Computed values

Task: estimate the RPBE//rev-vdW-DF2 result for the reaction WCl6(g) + 3 chd(g) → W(s) + 3 C6H6(g) + 6 HCl(g) (chd: 1,3-cyclohexadiene) (remark: this method missed its lab check, putting depositions too far uphill).
Answer: electronic reaction energy -0.04 eV, reaction free energy with each gas at 1 bar (200 °C) -3.82 eV, reaction free energy with each gas at 1 bar (300 °C) -4.48 eV and reaction free energy with each gas at 1 bar (400 °C) -5.15 eV

Task: estimate the optB88-vdW//rev-vdW-DF2 result for the reaction RuCp2(g) + 45/4 O2(g) → Ru(s) + 10 CO2(g) + 5/2 H2(g) + 5/2 H2O(g) (remark: this method missed its lab check, putting depositions too far uphill).
Answer: electronic reaction energy -46.90 eV, reaction free energy with each gas at 1 bar (200 °C) -48.44 eV, reaction free energy with each gas at 1 bar (300 °C) -48.75 eV and reaction free energy with each gas at 1 bar (400 °C) -49.07 eV

Task: estimate the rev-vdW-DF2 result for the reaction CoCp2(g) + CH3CH(CH3)OH(g) → Co(s) + 2 CpH(g) + CH3C(CH3)O(g) (remark: this method missed its lab check, putting depositions too far uphill).
Answer: electronic reaction energy 0.36 eV, reaction free energy with each gas at 1 bar (200 °C) -0.57 eV, reaction free energy with each gas at 1 bar (300 °C) -0.74 eV and reaction free energy with each gas at 1 bar (400 °C) -0.91 eV

Q: What does r2SCAN+rVV10//rev-vdW-DF2 give for the reaction MoH2Cp2(g) + 3 SiH3Cl(g) → MoSi2(s) + cyclo[CH(SiCl3)CHCHCHCH](g) + CpH(g) + 5 H2(g) (remark: this method missed its lab check, putting depositions too far uphill)?
A: The electronic reaction energy is -1.80 eV, the reaction free energy with each gas at 1 bar (200 °C) is -3.42 eV, the reaction free energy with each gas at 1 bar (300 °C) is -3.74 eV and the reaction free energy with each gas at 1 bar (400 °C) is -4.05 eV.

Q: What does rev-vdW-DF2 give for the reaction 3 HfBr4(g) + 9/2 (CH3)2NNH2(g) → Hf3N4(s) + 9/2 CH3NCH2(g) + 12 HBr(g) + 1/2 NH3(g) (remark: this method missed its lab check, putting depositions too far uphill)?
A: The electronic reaction energy is 6.64 eV, the reaction free energy with each gas at 1 bar (200 °C) is -1.19 eV, the reaction free energy with each gas at 1 bar (300 °C) is -2.45 eV and the reaction free energy with each gas at 1 bar (400 °C) is -3.71 eV.

Q: What does RPBE//rev-vdW-DF2 give for the reaction Zr(CH3)2Cp2(g) + 37/6 SiH2Cl2(g) → ZrSi2(s) + CpH(g) + 25/6 SiCl2(g) + 7/2 C2H4(g) + 13/6 H2(g) + 4 HCl(g) (remark: this method missed its lab check, putting depositions too far uphill)?
A: The electronic reaction energy is 8.93 eV, the reaction free energy with each gas at 1 bar (200 °C) is 3.50 eV, the reaction free energy with each gas at 1 bar (300 °C) is 2.41 eV and the reaction free energy with each gas at 1 bar (400 °C) is 1.34 eV.

Q: What does rev-vdW-DF2 give for the reaction Ni(Me-amd)2(g) → Ni(s) + 2 C2H4(g) + 4 HCN(g) + 3 H2(g) (Me-amd: N,N'-dimethylacetamidinate) (remark: this method missed its lab check, putting depositions too far uphill)?
A: The electronic reaction energy is 7.11 eV, the reaction free energy with each gas at 1 bar (200 °C) is 0.54 eV, the reaction free energy with each gas at 1 bar (300 °C) is -0.61 eV and the reaction free energy with each gas at 1 bar (400 °C) is -1.75 eV.

Q: What does optB88-vdW//rev-vdW-DF2 give for the reaction Ti(CH3CH(CH3)O)4(g) + Al(C2H5)3(g) → TiAl(s) + 15/4 CH3CH(CH3)OH(g) + 1/4 CH3CHCH2(g) + 23/8 C2H4(g) + 1/4 CO(g) (remark: this method missed its lab check, putting depositions too far uphill)?
A: The electronic reaction energy is 7.13 eV, the reaction free energy with each gas at 1 bar (200 °C) is 3.38 eV, the reaction free energy with each gas at 1 bar (300 °C) is 2.65 eV and the reaction free energy with each gas at 1 bar (400 °C) is 1.93 eV.

Task: estimate the rev-vdW-DF2 result for the reaction Co(acac)3(g) + Si2H6(g) → CoSi2(s) + 3 CH3CCH(g) + 6 CO(g) + 15/2 H2(g) (acac: acetylacetonate) (remark: this method missed its lab check, putting depositions too far uphill).
Answer: electronic reaction energy 13.14 eV, reaction free energy with each gas at 1 bar (200 °C) 1.32 eV, reaction free energy with each gas at 1 bar (300 °C) -0.78 eV and reaction free energy with each gas at 1 bar (400 °C) -2.87 eV

Task: estimate the optB88-vdW//rev-vdW-DF2 result for the reaction 2 Ni(acac)2(g) + 13/2 [AlH(CH3)2]2(g) → Ni2Al3(s) + 4 Al(acac)(CH3)2(g) + 6 Al(CH3)3(g) + 13/2 H2(g) (acac: acetylacetonate) (remark: this method missed its lab check, putting depositions too far uphill).
Answer: electronic reaction energy -7.36 eV, reaction free energy with each gas at 1 bar (200 °C) -12.99 eV, reaction free energy with each gas at 1 bar (300 °C) -14.06 eV and reaction free energy with each gas at 1 bar (400 °C) -15.14 eV